Simulation summary

According to r²SCAN+rVV10, the reaction N-Al(NH2)(OiPr)* + NH3 → N-Al(NH2)2* + iPrOH (co-reactant's ligand exchange; following N-H* + AlMe2(OiPr) → N-AlMe(OiPr)* + CH4 and then N-AlMe(OiPr)* + NH3 → N-Al(NH2)(OiPr)* + CH4; the grafted Al is bonded to one N and two NH2 of the surface) on β-Si3N4(0001) with respective NH2 and NH surface densities of 6.0 and 6.0 nm⁻² (1.50 nm² cell) has a d_Al–N (newly formed bond, final state) of 1.87 Å.